With PBEsol+DMFT, we obtain for Li at the Al position in gamma′-Ni3Al (1 in every 8 substituted) a highest long-lived on-site d-electron moment in the paramagnetic (PM) phase of 0.179 μ_B and a largest equal-time local magnetic moment of any d shell of 1.002 μ_B.

With r²SCAN, we obtain for Ta at the Nb position (12-fold site) in Nb2B3 (C2/c) (1 in every 20 substituted) a density of states within about 0.4 eV of the Fermi energy of 0.273 states/eV per atom.

Calculations on a (110) slab of RuCo2Al (roughly 8 angstroms thick) with PBEsol+DMFT yield a calculated energy band gap of 0.00 eV.

Calculations on the (110) ScZr4In5 surface (P4/mmm) (d_slab = 8.8 Å) with HSE06 yield a density of states within about 0.2 eV of the Fermi energy of 0.778 states/eV per atom.

Calculations on Ir at the Pt position in PtPdF5 (C2/c) (1 in every 4 substituted) with PBEsol (remark: doubtful) yield a total spin moment ms of the cell of 0.388 μ_B.

With PBEsol, we obtain for Y2ZnAuAl4 (Pm) a calculated energy band gap of 0.00 eV.

With PBEsol, we obtain for Li14MnCuO9 (P3) a net spin moment of 0.16 μB/atom.

Calculations on YHfCo4 (F-43m) with rVV10 yield a density of states within about 0.4 eV of the Fermi energy of 1.249 states/eV per atom, a spin polarization near EF of -40.07 % and a maximum local spin moment of 0.889 μ_B.